Simulation summary

Task: estimate the r2SCAN+rVV10 and r2SCAN result for K3SbS4 (space group Cmc21) (remark: signs depend on the cell's orientation).
Answer: piezoelectric stress constant (e15) -0.44 C/m², piezoelectric stress constant (e24) 0.22 C/m², piezoelectric stress constant (e31) -0.31 C/m², piezoelectric stress constant (e32) 0.14 C/m² and piezoelectric stress constant (e33) 0.04 C/m²

Task: estimate the r2SCAN with spin–orbit coupling result for n-type carriers in strontium silver arsenide SrAgAs (space group P63/mmc) (remark: The undoped crystal's own electrons and holes change the coefficient by 10 μV/K or more up to 10¹⁸ per cm³ at 600 K and up to 10¹⁹ at 900 K, and the second set's often at heavier doping and lower temperature too. Those values hang on the gap, and on giving electrons and holes the same relaxation time. r2SCAN usually makes a gap too narrow. HSE06 gives these bands a gap of 0.32 eV).
Answer: thermoelectric power (TEP) at 600 K with doping of 1e+18 per cubic centimetre -108 uV/K, thermoelectric power (TEP) at 600 K with doping of 1e+19 per cubic centimetre -102 uV/K and thermoelectric power (TEP) at 600 K with doping of 1e+20 per cubic centimetre -123 uV/K

Q: What does DFT-r2SCAN give for K2Mo2O7 (potassium dimolybdate) (space group P-1) (at 300 K)?
A: The median phonon MFP for thermal transport is 4.6 nm, the median velocity of the phonons responsible for heat conduction is 1.9 km/s and the median τ_ph (heat carriers) is 2.3 ps.

Task: estimate the DFT-r2SCAN result for ordered In0.25Al0.75N (space group Cm).
Answer: average static dielectric constant 9.1, mean polar optical phonon energy 98 meV and ⟨ħω_ph⟩ 59 meV